{"compound": "HfPtGe", "space_group": "Pnma, orthorhombic", "method": "DFT-r2SCAN", "Fermi-level DOS including spin-orbit effects [per eV per atom]": 0.05}
{"compound": "ordered Mg0.25Hg0.75Te", "space_group": "I-42m, tetragonal", "method": "r²SCAN + SOC", "spin-orbit splitting energy Δ_0 of the valence band [eV]": 0.76, "VB spin splitting [meV]": 0.00, "spin splitting of the conduction band [meV]": 0.00, "spin-splitting coefficient α for conduction electrons [eV Å]": 0.11}
{"compound": "Rb2VCl4F2", "space_group": "C2/m", "method": "r²SCAN+U+rVV10", "number of 4p electrons per rubidium atom in filled states": 6.0, "occupied Rb 4p band center relative to the valence band maximum [eV]": -8.57, "number of 3d electrons per vanadium atom in filled states": 3.0, "occupied V 3d band center relative to the valence band maximum [eV]": -2.93, "number of 3p electrons per chlorine atom in filled states": 5.5, "occupied Cl 3p band center relative to the valence band maximum [eV]": -1.49}
{"compound": "C28H28P6", "space_group": "P-1, triclinic", "method": "r²SCAN+rVV10", "cell volume per atom [Å³/atom]": 10.5}